First-principles data

HSE06 predicts that Lu6Ge4O17 in #13 has a theoretical least direct gap of 5.38 eV.

HSE06 predicts that CaAl2Si2-type BaMg2As2 has a theoretical least direct gap of 2.16 eV.

HSE06 gives Ba4B2ON4 in Cmce a theoretical least direct gap of 4.21 eV.

HSE06 predicts that phosphoric acid (H3PO4) in #146 has a theoretical least direct gap of 8.49 eV.